Calculated properties

- ferroelectric lithium tantalate (11-20), 10.3 Å thick: DFT (PBEsol) electron affinity χ 3.34 eV
- PtPdSTe (R3m), 2D sheet, layer count 1: DFT-LDA density of states within about 0.2 eV of the Fermi energy 0.628 states/eV per atom
- ordered In0.5Ga0.5N (1 0 0) (Pmn21), 5.1 Å thick: DFT (PBEsol) (remark: doubtful: it includes the strain energy of another functional's geometry) surface formation energy 1.61 J m-2
- CrO2 (chromium dioxide), film with its surfaces parallel to the (001) planes, approximately 7 Å thick, with S on the outermost O sites: r2SCAN meta-GGA work function Φ 5.75 eV
- In3AsSb2 (Imm2), (010) surface, 20.7 Å film: PBE0+D3(BJ) IP 5.23 eV
- ordered InSe0.5S0.5 (1 0 0) (Pmn21), 6.1 Å thick: DFT (PBEsol) IP 5.42 eV
- Rh2NiTe4 (Cm): DFT (PBE) (remark: doubtful: it includes the strain energy of another functional's geometry) excess enthalpy over a mechanical mixture of C2/m Rh3Te4 and C2/m Ni3Te4 -0.914 meV/atom
- VTiSi4 (P2/c): r2SCAN meta-GGA density of states within about 0.4 eV of the Fermi energy 0.348 states/eV per atom